Simulation summary

HISS gives a (010)-oriented monoclinic ThZrTiO₆ surface [Cm] (d_slab = 7.8 Å) an ionization potential of 7.7 eV.
rVV10 predicts that substitutional iodine on the tellurium site (site 1 of 3) in monoclinic HfTe₃ (hafnium tritelluride) [P2₁/m] (substitution level 1/24) has a substitution energy of -0.5 eV.
r2SCAN meta-GGA gives In5N2AsSb2 [Cm] a calculated band gap of 0.0 eV.
MACE-MPA-0 (machine-learned potential) predicts that neutral antisite arsenic on the boron sublattice in tetragonal B₂AsP [P-4m2] (32 atoms per supercell, pure elements as reference) has a formation energy of 2.6 eV.
DFT (PBEsol) gives ZrAgZn2 [Fm-3m] a density of states within about 0.4 eV of the Fermi level of 0.425 states/eV per atom.
mBEEF predicts that a sheet of Mo4Se7S [R3m] (1 layer) (remark: doubtful) has an electron affinity of 4.0 eV.
r²SCAN0 gives a neutral zinc vacancy (site 4 of 4) in trigonal CdHg₃Zn₄S₈ [P3m1] (simulation box of 48 atoms) a calculated gap between filled and empty levels of 0.000 eV.
HLE17 predicts that a (11-20)-oriented trigonal AsTe₂ surface [P-3m1] (d_slab = 14.5 Å) has a density of states within about 0.2 eV of the Fermi level of 0.599 states/eV per atom.
HSE06 hybrid DFT gives rhombohedral AgInSe₂ (AISe) [R-3m] a calculated widest gap near the Fermi level of 0.279 eV and a calculated gap between filled and empty levels of 0.279 eV. Measurements on AgInSe2 (chalcopyrite, I-42d) find a band gap of 1.2 eV (direct).
HSE06 hybrid DFT gives a neutral Se-on-Si antisite (next to 2 Se and 2 Si) in a sheet of Si2Se (24-atom cell) (remark: doubtful) an ionization potential of 5.2 eV.
rev-vdW-DF2 predicts that Bi substituting for Se (site 3 of 6) in NbWMoSe6 [Cm] (1 in 18) (remark: doubtful: it includes the strain energy of another functional's geometry) has a substitution energy of 2.2 eV.
HSE06 hybrid DFT predicts that Ge substituting for Ga (site 4 of 4) in Ga4AlAsSb4 [R3m] (25% Ge) has a density of states within about 0.4 eV of the Fermi level of 0.172 states/eV per atom.